Simulation summary

Calculations on Ga impurity in NiSi [Pnma] (rich limits set by the pure elements or spontaneous vacancies, ignoring other compounds) with RPBE on r2SCAN geometries (remark: the same calculation in r2SCAN missed its lab check; this route is in doubt) yield an equilibrium activation energy for diffusion by the Si vacancy mechanism, relative to its most stable site (Ni-rich limit) of 1.97 eV and a Si-rich equilibrium activation enthalpy of diffusion via V_Si, with its most stable site as the zero of energy of 2.90 eV. Calculations on Ga impurity in TiSi2 [Fddd] (rich limits set by the pure elements or spontaneous vacancies, ignoring other compounds) with optB86b-vdW on r2SCAN geometries (remark: the same calculation in r2SCAN missed its lab check) yield an equilibrium activation energy for diffusion by the Si vacancy mechanism, relative to its most stable site (Ti-rich limit) of 2.21 eV and a Si-rich equilibrium activation enthalpy of diffusion via V_Si, with its most stable site as the zero of energy of 3.03 eV.